{"formula": "C8F8", "sg": "I41/a", "xc": "r²SCAN+rVV10", "effective hole mass parallel to the ab plane [mₑ]": 6.5}
{"formula": "CuAg2Au2Zn", "sg": "Pmc21", "xc": "r²SCAN", "3d orbital population per Cu atom (occupied states)": 9.8, "normalized first moment of the occupied Cu 3d projected density of states about EF [eV]": -2.72, "4d orbital population per Ag atom (occupied states)": 9.9, "normalized first moment of the occupied Ag 4d projected density of states about EF [eV]": -4.91, "5d orbital population per Au atom (occupied states)": 9.8, "normalized first moment of the occupied Au 5d projected density of states about EF [eV]": -4.84}
{"formula": "Cs3PuCl7", "sg": "Cm", "xc": "r²SCAN+U", "Pu magnetic moment [μB]": 3.86}
{"formula": "Ta6CN", "sg": "P-31c", "xc": "r²SCAN", "D(EF) [per eV per atom]": 0.79}
{"formula": "Sc8IrAg2", "sg": "C2/m", "xc": "r²SCAN", "closest Sc–Ir contact distance [angstrom]": 2.68, "closest Sc–Ag contact distance [angstrom]": 2.70}
{"formula": "TaVFe4", "sg": "F-43m", "xc": "r²SCAN", "D(EF) [per eV per atom]": 0.89}
{"formula": "Nb14MoRu", "sg": "Cmmm", "xc": "r²SCAN", "spectral reflectance R(λ) at 450 nm [%]": 58, "spectral reflectance R(λ) at 550 nm [%]": 61, "spectral reflectance R(λ) at 633 nm [%]": 62, "spectral reflectance R(λ) at 650 nm [%]": 62}
{"formula": "Bi3Te2Se", "sg": "P-3m1", "xc": "r²SCAN+rVV10", "normalized first moment of the occupied Te 5p projected density of states about EF [eV]": -2.92, "4p orbital population per Se atom (occupied states)": 4.6, "normalized first moment of the occupied Se 4p projected density of states about EF [eV]": -3.21}
{"formula": "MnFeGa12", "sg": "Pm", "xc": "r²SCAN", "EFG Vzz (Mn) [×10²¹ V/m²]": 2.05, "asymmetry parameter η of the Mn EFG tensor": 0.23, "magnitude of e²qQ/h at the Mn site [MHz]": 16.3, "Mn NQR frequency ν_NQR (highest line) [MHz]": 4.85, "EFG Vzz (Fe) [×10²¹ V/m²]": 2.86, "asymmetry parameter η of the Fe EFG tensor": 0.89}
{"formula": "Ni3RhSi2", "sg": "Pmc21", "xc": "r²SCAN", "ρλ along the worst axis [×10⁻¹⁶ Ω m²]": 37.0}
{"formula": "RbK3Cr2O8", "sg": "P-3m1", "xc": "r²SCAN", "conduction-band effective mass parallel to the ab plane [mₑ]": 5.9, "conduction-band effective mass along c [mₑ]": 10}
{"formula": "LaMgCuGa2", "sg": "I-4m2", "xc": "r²SCAN", "wavelength of the dip in reflectivity [nm]": 520, "dip reflectivity R_dip [%]": 48}
{"formula": "Ca3Ga2Si4", "sg": "C2/m", "xc": "r²SCAN", "C11 [GPa]": 104, "C12 [GPa]": 41.3, "C13 [GPa]": 33.1, "C22 [GPa]": 141, "C23 [GPa]": 48.5, "C33 [GPa]": 122}
{"formula": "Fe5Ge3O12", "sg": "Fdd2", "xc": "r²SCAN+U", "electron effective mass for density of states calculations [mₑ]": 6.0, "conduction-band effective DOS at 300 K [per cm³]": 3.7e+20, "gap to the next-higher conduction band in the same spin channel [eV]": 0.01, "DOS effective mass m*_DOS (holes) [mₑ]": 24, "hole effective density of states (Nv) at 300 K [per cm³]": 2.9e+21, "energy separation to the next valence band of the same spin [eV]": 0.08}
{"formula": "Mg5Au2", "sg": "C2/c", "xc": "r²SCAN", "DOS at EF with SOC [per eV per atom]": 0.31}
{"formula": "Ce4FeBi2", "sg": "I4/mmm", "xc": "r²SCAN+rVV10", "net magnetization [T]": 0.20, "Fermi-level spin polarization [%]": 43}
{"formula": "Ca2CoNb2O8", "sg": "C2/c", "xc": "r²SCAN+U", "volume [Å3/atom]": 12.2}
{"formula": "La2Ir2Ga", "sg": "C2/c", "xc": "r²SCAN", "DOS at EF with SOC [per eV per atom]": 0.38}
{"formula": "Ce4AmN5", "sg": "I4/mmm", "xc": "r²SCAN", "average Bader volume of Ce [Å3]": 18.0, "average Bader volume of Am [Å3]": 18.7, "average Bader volume of N [Å3]": 14.4}
{"formula": "CdMnSnCl6", "sg": "P-31c", "xc": "r²SCAN+U+rVV10 shifted to the HSE06 gap", "RI (long-wavelength limit)": 1.99, "electronic contribution to the dielectric constant": 3.97, "refractive index n (λ = 589 nm)": 2.06, "static electronic birefringence": 0.009, "birefringence at 589 nm": 0.008, "Abbe's number": 18}
{"formula": "C8H4FN3O3", "sg": "P-1", "xc": "r²SCAN+rVV10 shifted to the HSE06 gap", "RI (long-wavelength limit)": 1.92, "electronic contribution to the dielectric constant": 3.68, "refractive index n (λ = 589 nm)": 2.03, "static electronic birefringence": 0.696, "birefringence at 589 nm": 0.868, "Abbe's number": 9.4}
{"formula": "K3CmF8", "sg": "I4/mmm", "xc": "r²SCAN", "size of the spin moment μS per curium atom with spin-orbit interaction included [μB]": 4.74, "net spin magnetic moment including spin–orbit interaction [μB per formula unit]": 4.82}
{"formula": "VSn", "sg": "I4/mmm", "xc": "r²SCAN", "magnetization M [μ_B/atom]": 0.00}
{"formula": "C20H16Cl6N4O4", "sg": "P-1", "xc": "r²SCAN+rVV10", "average Bader volume of C [Å3]": 9.0, "average Bader volume of H [Å3]": 5.3, "average Bader volume of O [Å3]": 16.5, "average Bader volume of N [Å3]": 13.6, "average Bader volume of Cl [Å3]": 30.7}